DFT results

SCAN predicts that SrCa4O5 (I4/m) has a ΔHf of -3.17 eV atom⁻¹.